Simulation summary

[r2SCAN with HSE06 band edges] Mg2(SeO3)F2 (space group Pnma), antisite O on the F sublattice, growth conditions most conducive to defect formation: defect formation enthalpy with the Fermi energy at midgap = 0.76 eV
[r2SCAN+rVV10 with HSE06 band edges] SnS(100) contacted by Zr2Ni(110) (remark: this method failed a lab check: a barrier's change between two metals on one substrate): hole barrier height = 0.32 eV